Computed values

Formula  Case  Theory  Remark  O 1s core-level binding energy shift relative to the O average in the defect-free film [eV]
non-crystalline In–Ga–Zn oxide with [In]:[Ga]:[Zn] = 1:4:1  O atom (of a hydroxyl; neighbours Ga at 1.95 Å (which has 4 O), Zn at 2.23 Å (5 O), In at 2.42 Å (5 O); H at 0.984 Å; 0.98 Å from the defect) at an O vacancy holding two H (charge +2; as one H on metal and a hydroxyl; the missing O was bonded to 1 In, 1 Ga and 1 Zn; nearest metals Ga at 2.0 Å, In at 2.2 Å, Zn at 2.2 Å, Ga at 3.2 Å and Ga at 3.8 Å)  r2SCAN ΔSCF  a learned potential made the glass; without the cell's charged background, about 0.2 eV higher per unit of positive charge  1.45